DFT results

[r2SCAN on rescaled PBEsol geometries] Ni (space group Fm-3m, cubic), free-standing (111) nanofilm (thickness 1.8 nm), number of atomic layers: 9, T: 300 K, transport axis: [1-21] (remark: not checked against measurements): ballistic conductance per unit width = 33.2 G₀/nm, Sharvin conductance per unit area = 1.42 ×10¹⁵ S/m², ballistic conductance per area normalized to the bulk value = 0.847, electrical conductivity normalized to the bulk value for the same constant relaxation time = 0.900, majority-spin ballistic conductance fraction G_maj/(G_maj + G_min) = 37 %
[RPBE//rev-vdW-DF2] reaction RhCp(CO)2* → Rh(cyclo[CCHCHCHCH])(CO)2* + H* on Rh(211) precovered with 7.9 O per nm², 1.78 nm² of surface per periodic cell (remark: the layer rearranges into a higher form than its reference, and a lower one may exist): ETS relative to the gas-phase reactant = 1.44 eV
[LAK on r2SCAN geometries] amorphous Ga-Zn oxide (Ga:Zn = 1:1), Ga atom (bonded to 4 O at 1.81 to 1.88 Å), defect-free, quenched sample 3 (remark: such values missed their lab check; a learned potential made the glass): ⁷¹Ga quadrupole coupling constant (C_Q) = -6.6 MHz
[r2SCAN+rVV10] calcium and tin co-doped AlN, rocksalt phase, at 8.33% and 8.33% of the cation sites, respectively, σ = 0, single SQS configuration, Al40Ca4Sn4N48: effective CN of N = 5.7, average bond length of N = 2.065 Å
[HSE06 on r2SCAN geometries] amorphous In-Ga-Zn-O (In:Ga:Zn = 4:1:1), In atom (bonded to 5 O; 3.58 Å from the defect) at interstitial H (charge -1; as a hydroxyl; nearest metals Ga at 2.5 Å, Ga at 2.5 Å, In at 2.6 Å, In at 2.7 Å and In at 2.8 Å) (remark: such values missed their lab check, which had only other elements; a learned potential made the glass; the structure isn't a minimum in HSE06; metals trap two of the electrons, and in HSE06 such forms are almost never as stable as charge +1; the sign means little, as η is near 1): indium-115 quadrupolar coupling C_Q = -291 MHz
[r2SCAN meta-GGA] amorphous In-Ga oxide (In:Ga = 3:1), metal with a share of the trapped electrons at an O vacancy holding one H (charge -1; with two electrons trapped on metals) (remark: such values missed their lab check, which had only other elements; a learned potential made the glass; most sites may ionize in a larger cell; some sites aren't minima in HSE06; some sites include a lasting rearrangement of the glass; most sites are probably less stable than at charge +1): mean absolute ¹¹⁵In NQCC (C_Q) for the 6 sites with 5 O in the first coordination shell = 145 MHz
[HSE06 hybrid DFT] Ga1 N1, oxygen-on-nitrogen substitution complexed with hydrogen at an interstitial site, total magnetization (μB): 0 for q = +2, 1 for q = +1, metastable minimum for q = +2 (remark: one charge is never the lowest (negative U); the pair isn't bound at some charges; from an extrapolated curve; such barriers missed their lab check, and real ones can be far lower): classical electron capture barrier at charge +2 from the configuration coordinate diagram = 0.10 eV, Marcus electron-capture barrier, q = +2 = 0.12 eV, activation barrier for capture of a hole at charge +1, Marcus model = 0.93 eV
[HSE06 on r2SCAN geometries] (111) face of silicon with one chlorine atom bonded to each outermost atom, recoil ejection of Si from the surface, Si given momentum along the outward surface normal, 4 Si-Si bonds to the rest of the surface, Δz = 2.83 Å below the highest atom, 1.15 nm² cell, 0 K (remark: the same calculation in r2SCAN missed its lab check on differences between elements' cohesive energies): unrelaxed removal energy of neutral Si (all atoms fixed) = 9.19 eV
[r2SCAN+rVV10 with HSE06 band edges] As1 Ge1 Se1 (space group Pnna, orthorhombic), oxygen at an interstitial site, using elemental reference phases for the atomic chemical potentials (remark: a lower state may be missing; not checked against measurements): formation energy (EF = Eg/2) = -1.11 eV
[r2SCAN ΔSCF] ZrSiO4 (space group I41/amd), La on Zr's site next to P on Si's site, charge -2, atom: O with 1 P at 1.57 Å, 1 Zr at 2.25 Å and 1 La at 2.35 Å, 1.5 Å from the defect (remark: such values missed their lab check): change in oxygen 1s binding energy from its perfect-crystal value = -0.46 eV, initial-state term of ΔEB(O 1s) (defective minus perfect crystal) = -0.42 eV, screening contribution to the O 1s binding-energy shift with respect to the pristine crystal = -0.04 eV
[r2SCAN meta-GGA] amorphous In-Ga-Zn-O (In:Ga:Zn = 1:1:2), O atom (bonded to 1 In, 2 Ga and 1 Zn; 3.28 Å from the defect) at an O vacancy (charge +2; the missing O was bonded to 2 In and 1 Ga; nearest metals In at 2.3 Å, In at 2.3 Å, Ga at 3.2 Å, Ga at 3.3 Å and Ga at 3.3 Å) (remark: such values missed their lab check; a learned potential made the glass; includes a lasting rearrangement of the glass): electric quadrupole coupling constant C_Q of the O-17 nucleus = 4.17 MHz, electric-field-gradient (EFG) asymmetry η = 0.47
[HSE06 hybrid DFT] baddeleyite (ZrO2), ruthenium-on-zirconium substitution, charge +2, spin 1, about C1 symmetry, nucleus: O with 1 Ru at 2.01 Å and 3 Zr at 2.21 to 2.34 Å, 2.01 Å from the atom with the most spin (remark: the ground state is unsure): ¹⁷O isotropic hyperfine coupling constant = -2.84 MHz, ¹⁷O dipolar hyperfine coupling T (A∥ = a_iso + 2T) = 4.74 MHz, e²qQ/h for ¹⁷O = -6.88 MHz, EFG asymmetry (Vxx − Vyy)/Vzz = 0.18, net spin within the atom's Voronoi cell = 0.046 electrons, s-orbital spin population in the atom's PAW sphere = 0.001 electrons
[r2SCAN meta-GGA] interstitial B at the Σ5 (310)[001] symmetric tilt grain boundary in CsCl-type NiAl, GB area per B atom 0.52 nm², pulled perpendicular to the GB at 0 K with Poisson contraction suppressed, GBs spaced 13 Å apart in a 112-site bicrystal of minimum transverse size 5.7 Å (remark: not checked against measurements; usually a few % past an instability): ideal tensile strength (ITS, max. normal stress) = 23.4 GPa
[rev-vdW-DF2] Ru(EtCp)2 adsorbed on Ru(0001) precovered with 3.8 CO per nm², 1.59 nm² of surface per periodic cell (remark: this method missed its lab check on clean surfaces): adsorbate binding energy (negative = attractive) = -1.79 eV, shift in adsorption energy vs. the clean surface (positive if weaker) = -0.33 eV
[HISS] interstitial oxygen near the interface of SiO2 with Si0.5Ge0.5(001) pseudomorphically strained to Si, depth 0.8 Å in Si0.5Ge0.5 (interface 2), 2-fold Si coordination for q = 0, 2-fold for q = -2 (remark: one site in one model; the defect moves or rebonds away from this site; not converged with the cell's size; its depth differs with its charge; the same calculation in HSE06 missed its lab check): U_eff (q = -1) = -2.55 eV
[RPBE on r2SCAN geometries] Al1 Rh1 (space group Pm-3m, cubic), vacancy-mediated iron diffusion, Rh-site species + V_Rh pair, chemical-potential range cut off by elemental precipitation or spontaneous vacancies, stability against other compounds not imposed (remark: the same calculation in r2SCAN missed its lab check; an upper bound; diffusion in real samples may be far faster): activation energy of diffusion with equilibrium vacancies, Rh-rich = 5.08 eV, activation energy of diffusion with equilibrium vacancies, Al-rich = 3.50 eV
[HISS] anatase (TiO2), chromium-on-titanium substitution, overall spin moment 1 μB when the defect charge is +3, 2 μB when it is +2 (remark: the same atoms are lower as another defect; the spin is unsure): generalised configuration coordinate offset ΔQ between the +3 and +2 charge states = 3.11 amu^½ Å, max. atomic displacement, +3/+2 = 0.23 Å
[optB86b-vdW] ZrSSe (S-Zr-Se from the top) on SnS2 in the AbC AbC stacking, bottom-up stacking notation, uppercase anions, strained into a commensurate 1×1 cell (remark: not checked against measurements; sensitive to the choice of valence shells): van der Waals gap (distance between facing atomic planes) = 2.923 Å
[r2SCAN meta-GGA] amorphous indium gallium oxide with an atomic In:Ga ratio of 1:1, In atom (bonded to 5 O; 2.13 Å from the defect) at an O vacancy (charge +2; the missing O was bonded to 2 In and 1 Ga; nearest metals In at 2.1 Å, In at 2.7 Å, Ga at 3.0 Å, Ga at 3.0 Å and Ga at 3.2 Å) (remark: not checked against measurements; a learned potential made the glass; includes a lasting rearrangement of the glass; without the cell's charged background, about 0.2 eV higher per unit of positive charge; with the core hole its sign may differ): In 1s binding energy shift in the initial-state approximation, relative to the In mean in the pristine film = 0.13 eV, initial-state In 1s core-level shift (CLS) from the same atom's binding energy in the pristine structure = -0.03 eV
[HSE06 ΔSCF on r2SCAN+rVV10 geometries] surface-fluorinated monoclinic HfO2(001) bearing 7.6 bridging fluorine atoms per square nanometer, C atom (bonded to 3 H and Si; one of 5 alike) of intact adsorbed SiMe3(NHSiMe3), at a coverage of 0.95/nm² (remark: not checked against measurements; one of several forms of this termination; the surface is metastable, as it has a lower form): core-level C 1s binding-energy shift (relative to C bonded to 3 H and Si in gaseous SiMe3(NHSiMe3)) = 0.13 eV
[rev-vdW-DF2] bare hexagonal La2O3(0001), ordered monolayer of the carboxylic acid C13H26O2 (R-COOH → RCOO* + H*, R = dodecyl, H* on a surface anion), 2.99 molecules per nm², 2 per cell (remark: this kind of calculation missed its lab check; such tilts were far too large; includes a rearrangement of the surface): average chain tilt angle with respect to the surface normal = 59 degrees
[transition-state theory on r2SCAN+rVV10] (101) face of α-cristobalite (SiO2) bearing 4.9 single silanols (≡Si–OH) per square nanometre, reaction Ga-O-H* + TiCl4 → Ga-O-TiCl3* + HCl (next cycle's ligand exchange; following O-H* + GaMe3 → O-GaMe2* + CH4 and then O-GaMe2* + H2O → O-GaMe(OH)* + CH4 and then O-GaMe(OH)* + H2O → O-Ga(OH)2* + CH4; the grafted Ga is bonded to one O and one OH of the surface), calculated in a cell of 1.63 square nanometers (remark: this method missed its lab check on barriers; the starting surface has a lower form): log10 reaction rate (s⁻¹ per free site, from the gas, 1 Torr, 400 °C) = 4.2, log10 of the first-order rate constant in s⁻¹ for barrier crossing from the adsorbed state at 100 °C = 5.0, log10 of the first-order rate constant in s⁻¹ for barrier crossing from the adsorbed state at 200 °C = 6.8, log10 of the first-order rate constant in s⁻¹ for barrier crossing from the adsorbed state at 300 °C = 8.0, log10 of the first-order rate constant in s⁻¹ for barrier crossing from the adsorbed state at 400 °C = 8.8
[r2SCAN+rVV10] a-SiC:H with 42 at.% H (modeled as Si40C44H60), reaction Si-Si + CH3OH → Si-OCH3 + H-Si of one molecule with one Si-Si bond, at one 2.4 Å bond picked for a low transition state and for a low product, with the attacked Si bonded to 3 C and 1 Si, and the leaving Si to 3 C and 1 Si at angles of 96°, 101° and 118° to the bond, with the molecule beside it, before it reacts (remark: the glass is a bond-switching model): interatomic distance between the attacked and leaving silicon atoms = 2.41 Å, Si–O_mol distance at the attacked Si = 5.15 Å, r(O_mol···H_transferred) = 0.97 Å, distance of the transferred hydrogen atom from the leaving silicon atom = 5.41 Å
[harmonic transition-state theory on optB88-vdW//rev-vdW-DF2] NH2* → NH* + H* on Al/Cu-terminated θ-CuAl2(101) (remark: the same calculation in rev-vdW-DF2 missed its lab check on barriers): base-10 logarithm of the forward reaction rate constant in s⁻¹ at 200 °C = 0.1, base-10 logarithm of the forward reaction rate constant in s⁻¹ at 300 °C = 2.4, base-10 logarithm of the forward reaction rate constant in s⁻¹ at 400 °C = 4.0, log10(k_rev/s⁻¹) at 300 °C, per site at unit coverages = 1.2